Task: estimate the r2SCAN meta-GGA result for tetragonal Zn2Ni2Mg (P4/mbm, no. 127).
Answer: avg. Bader charge (Mg) 1.54 e, avg. Bader charge (Ni) -0.67 e and avg. Bader charge (Zn) -0.11 e

Q: What does r2SCAN+rVV10 give for BaSrMgRh (R3m)?
A: The position of the reflectivity dip is 580 nm and the reflectance at the dip minimum is 46 %.

Q: What does r2SCAN meta-GGA give for hexagonal ZnAuCu4 (P6/mmm, no. 191)?
A: The interband contribution to ε2 at 0.5 eV is 46, the interband contribution to ε2 at 0.75 eV is 27, the interband contribution to ε2 at 1 eV is 14, the interband contribution to ε2 at 1.25 eV is 10, the interband contribution to ε2 at 1.5 eV is 9.5 and the interband contribution to ε2 at 2 eV is 6.4.

Q: What does r2SCAN+U shifted to the HSE06 gap give for triclinic FeNi3Li3O8 (P-1, no. 2)?
A: The refractive index (589 nm, nearly ⊥ ab plane) is 2.37, the refractive index for 589 nm light polarised at an angle of 39° to the a-axis is 2.84 and the refractive index n at 11° from [010] (λ = 589 nm) is 2.90.